Calculated properties

Formula, Space group, Method, Remark, Result
MgScInTe3, "Cmcm, no. 63", r²SCAN+rVV10, -, pressure coefficient of the band gap dE_g/dP -107 meV/GPa; computed ∂E_g/∂(ln V) 2.99 eV; computed hydrostatic deformation potential of the lowest direct gap (dE/d ln V) 2.02 eV; bulk modulus −V(∂P/∂V) 28.0 GPa
GdMgAg2, "Fm-3m, no. 225", DFT (r2SCAN), -, magnetic moment 0.00 μB per atom
Na3CdIn3Cl8, "R-3m, no. 166", r²SCAN+rVV10, -, splitting of the top two valence bands 0.00 eV
InAlMoO6, P42nm, DFT (r2SCAN), -, electron eff. mass (ab plane) 1.9 m_0; electron m* (∥ c) 0.74 m_0
RbLaHgS3, Cmcm, r²SCAN+rVV10, -, DOS-weighted average of E − E_VBM over occupied Hg 5d states -6.31 eV; per-atom electron population of the occupied S(3p) states 4.9; DOS-weighted average of E − E_VBM over occupied S 3p states -1.37 eV
C4H4ClN3, "P21/c, no. 14", r²SCAN+rVV10, -, electron m* (∥ a) 4.7 m_0; electron effective mass along the b axis 36 m_0
AlSb2Te2BrCl4, "C2/c, no. 15", r²SCAN+rVV10, -, effective mass of holes in the b direction 0.48 m_0; hole effective mass along the c axis 0.71 m_0; effective hole mass m_h along the reciprocal axis a* 25 m_0
Hf4FeN2, "Cmcm, no. 63", DFT (r2SCAN), -, ΔH_f -1.18 eV atom⁻¹
La12MgAl3, P4/mmm, DFT (r2SCAN), -, intraband plasma frequency 3.34 eV; RMS Fermi velocity 3.24 ×10⁵ m/s; product of resistivity and mean free path 16.1 ×10⁻¹⁶ Ω m²; minimum unscreened plasma frequency 3.17 eV; maximum Drude plasma frequency 3.42 eV; product of resistivity and electron mean free path along the most favourable axis 14.9 ×10⁻¹⁶ Ω m²
Am2AtBr3, "P63mc, no. 186", r²SCAN+rVV10 shifted to the HSE06 gap, -, ordinary refractive index at 589 nm 2.94; real part of the refractive index for E ∥ c at 589 nm 2.19
chalcopyrite CdSnSb2, -, r²SCAN+rVV10, -, electric field gradient V_zz at Cd 0.89 ×10²¹ V/m²; Cd quadrupolar asymmetry parameter η_Q 0.00; electric field gradient V_zz at Sn 0.35 ×10²¹ V/m²; Sn quadrupolar asymmetry parameter η_Q 0.00; electric field gradient V_zz at Sb -24.7 ×10²¹ V/m²; Sb quadrupolar asymmetry parameter η_Q 0.68
Ca4BiAsO, "I4mm, no. 107", DFT (r2SCAN), -, computed band gap 1.45 eV
TiWNi6, "P-6m2, no. 187", DFT (r2SCAN), -, ε_2^inter(0.5 eV) 37; ε_2^inter(0.75 eV) 35; ε_2^inter(1 eV) 39; ε_2^inter(1.25 eV) 41; ε_2^inter(1.5 eV) 43; ε_2^inter(2 eV) 44
Ca2MgNpO6, P21/c, r²SCAN+U, -, μ_Np 1.04 μ_B
MnAuSe4, P2/m, DFT (r2SCAN), -, Mn-projected spin moment magnitude from a calculation with spin-orbit coupling 3.97 μ_B; total spin moment (SOC included) 4.00 μB per formula unit
MnH2Br6, "C2/c, no. 15", r²SCAN+U+rVV10, -, H–Br nearest-neighbor distance 1.45 Å; Mn–Br nearest-neighbor distance 2.39 Å
Cd2ZnPuO6, "R3, no. 146", DFT (r2SCAN), -, stiffness matrix element C11 221 GPa; stiffness matrix element C12 150 GPa; stiffness matrix element C13 95.4 GPa; stiffness matrix element C33 160 GPa; stiffness matrix element C44 36.4 GPa; stiffness matrix element C14 -1.8 GPa
La2VIr4Si3, "P-4m2, no. 115", DFT (r2SCAN), -, density of states at the Fermi level 0.44 per eV per atom
Fr4Br3Cl, "Pm-3m, no. 221", r²SCAN+rVV10 shifted to the HSE06 gap, -, zero-frequency electronic refractive index 1.64; electronic dielectric constant 2.70; n at 589 nm 1.67; Abbe value 38; direct absorption edge (α = 1 μm⁻¹) 5.18 eV; computed energy difference ΔE (absorption onset minus band gap) 0.11 eV
Sr2AuGe, P21/m, DFT (r2SCAN), -, PDOS(E_F) of strontium 4d orbitals per eV per atom of Sr 0.42; PDOS(E_F) of gold 5d orbitals per eV per atom of Au 0.071; PDOS(E_F) of germanium 4s orbitals per eV per atom of Ge 0.028; PDOS(E_F) of germanium 4p orbitals per eV per atom of Ge 0.77
ZrSnTe4, "Cmc21, no. 36", r²SCAN+rVV10 shifted to the HSE06 gap, -, computed energy difference ΔE (absorption onset minus band gap) 0.46 eV; direct absorption edge (α = 10 μm⁻¹) 1.50 eV; direct-transition absorption coefficient α(589 nm) 20 per μm; theoretical maximum power conversion efficiency of a 0.5 μm thick solar cell from direct absorption 14.3 %
Nb2WSeS5, "Cm, no. 8", r²SCAN+rVV10, -, "absorption cross section per particle volume (C_abs/V) for a small sphere immersed in water, 400 to 700 nm 3.0 μm²/μm³; absorption cross section per particle volume (C_abs/V) for a small sphere immersed in water, 700 to 1350 nm 5.6 μm²/μm³"
C11H13BrN2O, "P21, no. 4", r²SCAN+rVV10, -, avg. Bader charge (C) 0.21 e; avg. Bader charge (H) 0.12 e; avg. Bader charge (O) -1.27 e; avg. Bader charge (N) -1.20 e; avg. Bader charge (Br) -0.10 e
RaH2Cl4, "Fddd, no. 70", r²SCAN+rVV10, -, electron effective mass along the b axis 0.37 m_0; electron m* (∥ a) 0.43 m_0; electron m* (∥ c) 0.93 m_0
CsMgZnCl5, C2/c, r²SCAN+rVV10, -, splitting of the top two valence bands 0.00 eV
Ti4Ir7Sn6, "Im-3m, no. 229", DFT (r2SCAN), -, DOS at E_F with SOC 0.34 per eV per atom
Hf2TiCu4Si4, "Immm, no. 71", DFT (r2SCAN), -, bandgap calculated with spin–orbit coupling (SOC) 0.00 eV
Hf3RhSi3, "Cmcm, no. 63", DFT (r2SCAN), "metallic, and in good metals electrons carry most of the heat", bulk-to-shear modulus ratio 1.61; longitudinal sound velocity 5.59 km/s; v_t 3.26 km/s; mean sound speed 3.61 km/s; Debye temperature 423 K; theoretical minimum κ_L 1.0 W/(m·K)
V2Ru5AlB2, P4/mbm, DFT (r2SCAN), -, ΔH_f -0.48 eV atom⁻¹
LaCuGe, "I41md, no. 109", DFT (r2SCAN), -, ε_2^inter(0.5 eV) 24; ε_2^inter(0.75 eV) 30; ε_2^inter(1 eV) 38; ε_2^inter(1.25 eV) 30; ε_2^inter(1.5 eV) 17; ε_2^inter(2 eV) 16
VWRu2, P4/mmm, DFT (r2SCAN), -, unscreened intraband plasma energy 5.15 eV; lowest bare plasma energy over all polarisations 3.59 eV; α_s (opaque sample) 35 %; fraction of daylight transmitted by a 10-nm-thick film 10 %; spectral width of the hyperbolic regime 0.00 eV; mean imaginary part of the interband dielectric function from 800 to 2500 nm 48
Mg3Pd12Au, "P4/mmm, no. 123", DFT (r2SCAN), -, DOS at E_F with SOC 0.95 per eV per atom